Calculated properties

When the etch step (*Si)2(*SiF)Si• + HBr(g) → (*Si)2(*SiF)SiBr + H(g) (the dangling bond taking Br from HBr) on Si(100)-(2×1), with one F on each dimer atom (1.18 nm² cell) is calculated with r2SCAN+rVV10 (remark: this method missed its lab check on barriers; semilocal DFT tends to lower or remove radicals' barriers), the E_a from the adsorbed state is 0.63 eV, the E_TS − E_separated reactants is 0.33 eV, the backward barrier from the adsorbed product state is 0.04 eV and the max_(i<j) (E_j − E_i) along the reaction path, including desorption is 0.63 eV.

When an O guest atom in an interstitial hole of the asymmetric 22° (10 -9 -1 7)/(5 -11 6 7) grain boundary of A3 (hcp) Ru (number 70 of 136 candidate sites, most stable first, ranked by a machine-learned force field, solute areal density 0.84 nm⁻²) is calculated with RPBE (remark: not checked against measurements), the solute energy relative to that at its most favourable site in bulk Ru (negative values indicate a segregation tendency) is -0.86 eV.

We ran HSE06 on a substitutional carbon impurity at the oxygen site (CO) in low quartz (SiO2) (charge +1, spin 1/2, about C1 symmetry, nucleus: O with 2 Si at 1.60 to 1.61 Å, 2.63 Å from the atom with the most spin) (remark: this charge is never the stable one) and found that its smallest-magnitude principal value of the ¹⁷O hyperfine tensor is -22.3 MHz, its principal component of A(¹⁷O) with the second-largest magnitude is -22.6 MHz, its ¹⁷O principal hyperfine coupling constant (largest in magnitude) is -30.7 MHz and its core-polarisation term of the isotropic ¹⁷O HFCC is 1.54 MHz.

We ran r²SCAN on an O atom (bonded to 3 In and 1 Zn; 2.79 Å from the defect) at an O vacancy (charge 0; the missing O was bonded to 3 In and 1 Ga; nearest metals Ga at 1.6 Å, In at 1.8 Å, In at 2.4 Å, In at 2.7 Å and In at 3.4 Å) in non-crystalline In–Ga–Zn oxide with [In]:[Ga]:[Zn] = 3:1:1 (remark: such values missed their lab check; a learned potential made the glass) and found that its ¹⁷O quadrupolar coupling constant C_Q is -3.76 MHz and its η_Q is 0.73.